DFT results

Crystal  Space group  Case  Method  Remark  Result
hexagonal Sr3Ca3RhPd2 intermetallic  P-6  -  r2SCAN meta-GGA  -  D_calc 4.48 g/cm^3; energy relative to the most stable decomposition products 38 meV per atom; E_coh 3.21 eV atom⁻¹; DOS at EF 0.35 per eV per atom
orthorhombic MgRe2N4 (magnesium rhenium nitride)  Pnnm  elements: metals  r2SCAN meta-GGA  -  lowest energy change on exchanging the positions of two dissimilar atoms 7.45 eV
Hf6BiN2  P-31m  -  r2SCAN meta-GGA  the magnetic order is undecided  total magnetic moment per atom 0.0 μB/atom
Cr2Ta2S7  P3  -  r2SCAN meta-GGA  -  volume per atom 19 Å³ per atom
Li2CaTiO4  Pmn21  -  r2SCAN meta-GGA  -  electron polaron level depth (E_CBM − ε_pol) 2.52 eV; EST (electron) 1.20 eV; depth of the small electron polaron state localised on titanium 2.52 eV
Ba3Ga3PaGe2O14  P321  -  HSE06 hybrid DFT  -  calculated minimum direct band gap 5.32 eV
Nb3Sn2C2  R-3m  -  DFT (PBEsol)  -  D_calc 8.38 g/cm^3; energy relative to the most stable decomposition products 56 meV per atom; DOS at EF 0.55 per eV per atom
tetragonal Li2CaLa2Ta2SiO12  I41/acd  -  r2SCAN meta-GGA  -  volume per atom 13 Å³ per atom
orthorhombic Rb2CaO2 (rubidium calcium oxide)  Pbcn  -  r2SCAN meta-GGA  -  D_calc 3.64 g/cm^3; energy relative to the most stable decomposition products 55 meV per atom; E_coh 3.72 eV atom⁻¹
trigonal YCdPSe  P3m1  -  r²SCAN+rVV10  -  total magnetic moment per atom 0.0 μB/atom
orthorhombic BeZrTe (beryllium zirconium telluride)  Cmcm  -  r2SCAN meta-GGA  -  bulk modulus 41 GPa
tetragonal ZrMo2O8 (zirconium molybdate)  P4/nnc  -  r2SCAN meta-GGA  -  formation energy from the elements -2.5 eV atom⁻¹